Computed values

formula & space group & system & theory & surface energy per unit area [J m-2] \\
\hline
Ba₆BiSe₄(001) & Cmcm & top layer a half-occupied layer of BaBi, then Ba & r²SCAN+rVV10 & 0.57 \\
Hf₂ZrPtAu₂Al₃(010) & Amm2 & top layer Hf, then Au & r2SCAN meta-GGA & 2.11 \\